Simulation summary

| compound | symmetry | method | remark | result |
|---|---|---|---|---|
| MgZn2-type CeOs2 | - | r2SCAN | - | volume 18.2 Å³/atom |
| IrOs2O6 | P4_2/mnm, #136 | r2SCAN | the magnetic order is undecided | largest atomic moment 0.29 μB; magnetisation 0.00 T; size of the spin polarisation at Fermi level 0.00 %; lead of parallel spins over the best other order -4 meV per magnetic atom |